Computed values

Crystal & Space group & System & Functional & Remark & Result \\
\hline
ferroelectric LiNbO3 & R3c & Cr on Li's site & r²SCAN with HSE06 band edges & further charges may be stable & (5+/4+) CTL above the VBM 1.32 eV; (5+/4+) CTL below the CBM 3.71 eV; (4+/3+) CTL above the VBM 1.45 eV; (4+/3+) CTL below the CBM 3.58 eV; (3+/2+) CTL above the VBM 1.89 eV; (3+/2+) CTL below the CBM 3.14 eV \\
MgCdTe2 & P-4m2 & (100) surface, ending in MgTe over CdTe, from the bulk band edges & r²SCAN+rVV10 & - & ionization energy 5.75 eV \\